First-principles data

monoclinic Ag16Zn8Sn7MoTe8S24 (space group Cm, no. 8) / r²SCAN+rVV10 / computed E_gap 0.00 eV